Simulation summary

Within SevenNet-0 (machine-learned potential), monoclinic SrAg2SnS3Se in P2 is found to have a Voigt–Reuss–Hill shear modulus of 9.78 GPa, an E_VRH of 26.21 GPa, a highest phonon frequency at q = 0 for the cell used in the calculation of 305.5 1/cm, an energy relative to the ordered P1 structure of -0.897 meV atom⁻¹, a VRH Poisson's ratio of 0.340 and a polycrystalline P-wave velocity of 2.882 km s⁻¹.

Within OFR2, orthorhombic SrPbHf2O6 in Pmma (Pmma-type order, 67% pairs of dissimilar atoms) (remark: doubtful: it includes the strain energy of another functional's geometry) is found to have an energy relative to the ordered Imm2 structure of 0.709 meV atom⁻¹.